DFT results

* GaN, nearest-neighbor Fe(Ga)–Cd(Ga) pair, charge -1, spin 5/2, about Cs symmetry, nucleus: Cd with 4 N at 2.17 to 2.19 Å, part of the defect, 3.19 Å from the atom with the most spin: DD-PBE0 on HSE06 geometries (remark: the isotropic part lacks core polarization) isotropic ¹¹¹Cd hyperfine coupling a -4.47 MHz, axial ¹¹¹Cd hyperfine coupling b (A∥ = a + 2b) -1.85 MHz